r2SCAN+rVV10 predicts that Ba2Cd (I4/mmm) has an absorptive part of the interband relative permittivity at 3 eV of 4.2 and an absorptive part of the interband relative permittivity at 5 eV of 2.3.
r2SCAN meta-GGA gives orthorhombic V14WRu (Cmmm) an occupation n_3d per V atom of 4.0, an occupied V 3d band center relative to the Fermi level of -1.42 eV, an occupation n_5d per W atom of 5.2, an occupied W 5d band center relative to the Fermi level of -2.27 eV, an occupation n_4d per Ru atom of 7.3 and an occupied Ru 4d band center relative to the Fermi level of -3.07 eV.
r2SCAN shifted to the HSE06 gap gives CaLa2O4 (Fd-3m) a photon energy hν at the 10 per micron onset of direct absorption of 5.72 eV, a direct absorption coefficient at 589 nm of 0.00 per μm and an ideal solar conversion efficiency of a 0.5 micron thick PV cell without phonon-assisted absorption of 0.0 %.
r2SCAN + SOC predicts that monoclinic AgInW2O8 (silver indium tungsten oxide) (C2/c) has a hole-band spin splitting of 0.00 meV, a valence-band spin-splitting strength αv of 0.00 eV Å, a spin splitting ΔCB of 0.00 meV and a conduction-band spin-splitting coefficient α of 0.00 eV Å.
r2SCAN+rVV10 predicts that triclinic C20H26N4O6S2 (P-1) has a mean atomic volume of 9.5 Å³ per atom.
r2SCAN+rVV10 gives tetragonal BaAg2SbAs (P4/nmm) a barium 5d density of states at the Fermi energy per eV per barium atom of 0.21, a silver 4d density of states at the Fermi energy per eV per silver atom of 0.14, an antimony 5s density of states at the Fermi energy per eV per antimony atom of 0.011, an antimony 5p density of states at the Fermi energy per eV per antimony atom of 0.78, an arsenic 4s density of states at the Fermi energy per eV per arsenic atom of 0.037 and an arsenic 4p density of states at the Fermi energy per eV per arsenic atom of 0.63.
r2SCAN meta-GGA gives UNi2B2C (I4/mmm) a magnetization M of 0.00 μB per atom.
r2SCAN shifted to the HSE06 gap gives Na2CaNpF8 (I-4m2) a long-wavelength index of refraction of 1.48, a high-frequency dielectric constant ε∞ of 2.20, a n(589 nm) of 1.49, a birefringence in the long-wavelength limit of 0.006, an optical birefringence at 589 nm of 0.006 and a Vd of 81.
r2SCAN meta-GGA predicts that FeAlSi (I4mm) has a compression modulus of 164 GPa.
r2SCAN meta-GGA predicts that MgGa2O4 (Cm) has a mean atomic volume of 10.2 Å³ per atom.
r2SCAN+rVV10 predicts that 1T-tantalum disulphide (P-3m1) has a tantalum 5d density of states at the Fermi energy per eV per tantalum atom of 1.03 and a sulfur 3p density of states at the Fermi energy per eV per sulfur atom of 0.18.
r2SCAN+U gives monoclinic Sr7CaCo3Fe5O24 (Cm) a fractional change in magnetic moment per fractional change in volume of 0.26 and a bulk modulus B of 150 GPa.
HSE06 hybrid DFT predicts that monoclinic CaEuFeSbO6 (Pm) has a largest unsigned sphere-projected magnetic moment among europium sites of 6.42 μ_B and a largest unsigned sphere-projected magnetic moment among iron sites of 4.05 μ_B.
HSE06 hybrid DFT predicts that tetragonal Cu10Mn2Sb4S13 (I-42m) has a calculated Eg of 1.60 eV.
r2SCAN meta-GGA gives tetragonal FeCo5Ga4 (P4/mmm) a mean atomic volume of 11.6 Å³ per atom.
r2SCAN meta-GGA predicts that orthorhombic CoSnS (Pmn2_1) has a Vzz at the Co nucleus of -5.39 ×10²¹ V/m², an EFG asymmetry parameter η at the Co site of 0.45, an absolute value of eQV_zz/h at the cobalt nucleus of 54.7 MHz, a max. NQR freq. (Co) of 11.5 MHz, a Vzz at the Sn nucleus of -24.0 ×10²¹ V/m² and an EFG asymmetry parameter η at the Sn site of 0.52.
r2SCAN meta-GGA predicts that tetragonal MgTi2Rh5B2 (P4/mbm) has a mean atomic volume of 12.7 Å³ per atom.
r2SCAN+rVV10 predicts that RbSO2Br (Pmmn) has a splitting of the top two valence bands of 0.00 eV.
r2SCAN meta-GGA gives orthorhombic Ba2CaOsN4 (Pmmn) an avg. Bader vol. (Ba) of 26.0 Å^3, an avg. Bader vol. (Ca) of 14.4 Å^3, an avg. Bader vol. (Os) of 16.3 Å^3 and an avg. Bader vol. (N) of 17.3 Å^3.
r2SCAN meta-GGA gives Sr3CuAu3 (C2/m) an intraband plasma frequency of 3.23 eV, a root mean square (RMS) electron velocity on the Fermi surface of 4.44 ×10⁵ m/s, an electrical resistivity times electron MFP of 23.9 ×10⁻¹⁶ Ω m², a minimum plasma energy ħω_p of 2.89 eV, a maximum Drude plasma frequency of 3.68 eV and a ρ0λ along the best axis of 20.9 ×10⁻¹⁶ Ω m².
r2SCAN meta-GGA predicts that Zr2TiInC (P4/mmm) has a compression modulus of 140 GPa.
r2SCAN+rVV10 shifted to the HSE06 gap gives monoclinic Ba6RhN2Cl3 (C2/m) a RI at 589 nm (close to the ab-plane normal) of 3.05, a refractive index n along [010] at λ = 589 nm of 3.32 and a principal refractive index at 589 nm (7° from a) of 3.36.
r2SCAN meta-GGA predicts that MnZr5N6 (C2/m) has an occupation n_3d per Mn atom of 5.3, an occupied Mn 3d band center relative to the Fermi level of -3.26 eV, an occupation n_4d per Zr atom of 2.4, an occupied Zr 4d band center relative to the Fermi level of -4.33 eV, an occupation n_2p per N atom of 4.2 and an occupied N 2p band center relative to the Fermi level of -5.05 eV.
r2SCAN meta-GGA gives LaRhIr2B (P4/mmm) a DOS at the Fermi level (SOC included) of 0.70 per eV per atom and an E_coh with spin-orbit coupling of 6.20 eV per atom.